Calculated properties

formula & space group & case & theory & remark & maximum zone-center phonon frequency (no LO-TO splitting) [cm⁻¹] \\
\hline
C10H10Cl2HgN6O2 & P-1 & at 6 GPa & rVV10 & without LO-TO splitting & 3369 \\
In6Se5 & C2/m & - & PET-MAD-S 1.6 (machine-learned potential) & without LO-TO splitting & 147 \\
HfZrO4 & I41/a & - & PBEsol & without LO-TO splitting & 699 \\
TiKTe2 & R3m, No. 160 & - & PBEsol & without LO-TO splitting & 251 \\
MgGeO2 & I4mm & - & LDA & without LO-TO splitting & 638 \\
BaGe5 & P6/mmm & - & r2SCAN & without LO-TO splitting & 221 \\
barium aluminum tantalate & Fm-3m, No. 225 & - & SevenNet-0 (machine-learned potential) & without LO-TO splitting & 739 \\
Co8Ta3Ti & P3m1, No. 156 & - & PET-OMat-S (machine-learned potential) & without LO-TO splitting & 360 \\
B2PAs & P3m1, No. 156 & biaxially strained by +1.2% in the (0001) plane & PBEsol & without LO-TO splitting & 754 \\
Ag3Ba2Se2Te2 & I4/mmm, No. 139 & - & PET-MAD-S 1.6 (machine-learned potential) & without LO-TO splitting & 203 \\
Pb6S2SeTe3 & C2/m, No. 12 & - & PBEsol & without LO-TO splitting & 159 \\
Hf2ZrN & P4/nmm, No. 129 & - & HSE06 & without LO-TO splitting & 512 \\
AgZn2InSe4 & Pm & - & PBEsol & without LO-TO splitting & 230 \\
CoRu2Si & F-43m, No. 216 & - & optPBE-vdW & without LO-TO splitting & 229 \\
C6H2Cl2O4 & P21/c & at 1.5 GPa & r2SCAN+D3(BJ) & without LO-TO splitting & 3231 \\
GaIrLaSi & Cmcm, No. 63 & - & MACE-MPA-0 (machine-learned potential) & without LO-TO splitting & 297 \\